HSE06 run on LiAgMgI4 (space group I-4) finished: theoretical electronic band gap = 4.11 eV
r²SCAN run on antifluorite K₂Se finished: theoretical Kane parameter E_p for the transition across the lowest direct bandgap = 4.82 eV